Simulation summary

Calculations on Rb2CuBr4 [#123] with r²SCAN+U+rVV10 yield an electrons per atom (filled shells, Rb 4p) of 6.0, a band centre from the valence band top (filled shells, Rb 4p) of -9.46 eV, an electrons per atom (filled shells, Cu 3d) of 9.5, a band centre from the valence band top (filled shells, Cu 3d) of -3.44 eV, an electrons per atom (filled shells, Br 4p) of 5.6 and a band centre from the valence band top (filled shells, Br 4p) of -1.61 eV.
With DFT-r2SCAN, we obtain for HfAuZn11 [#12] a states at the Fermi level of 0.21 per eV per atom.
Calculations on ScIn7 [#225] with DFT-r2SCAN yield an elastic constant (C11) of 66.2 GPa, an elastic constant (C12) of 44.9 GPa and an elastic constant (C44) of 5.3 GPa.
Calculations on SrIrCuSi2 [#119] with DFT-r2SCAN yield a quadrupole coupling size (Cu) of 13.4 MHz, a highest NQR line (Cu) of 6.68 MHz, a field gradient Vzz (Si) of -2.75 ×10²¹ V/m² and a field gradient's asymmetry (Si) of 0.68.
With DFT-r2SCAN, we obtain for Ba3Gd2O7 [#139] a wavelength (dip in reflectance) of 490 nm and a reflectance (dip in reflectance) of 3 %.
Calculations on NiTa2O6 [#150] with r²SCAN+U yield an electrons per atom (filled shells, Ni 3d) of 8.2, a band centre from the valence band top (filled shells, Ni 3d) of -2.50 eV, an electrons per atom (filled shells, Ta 5d) of 2.3, a band centre from the valence band top (filled shells, Ta 5d) of -4.27 eV, an electrons per atom (filled shells, O 2p) of 5.0 and a band centre from the valence band top (filled shells, O 2p) of -3.00 eV.
Calculations on Y2Mo3O12 [#15] with DFT-r2SCAN yield a bulk modulus of 79 GPa.
Calculations on Ba2CaAu3Bi4 [#115] with r²SCAN+rVV10 yield an elastic constant (C11) of 77.5 GPa, an elastic constant (C12) of 39.4 GPa, an elastic constant (C13) of 42.9 GPa, an elastic constant (C33) of 75.4 GPa, an elastic constant (C44) of 20.4 GPa and an elastic constant (C66) of 20.5 GPa.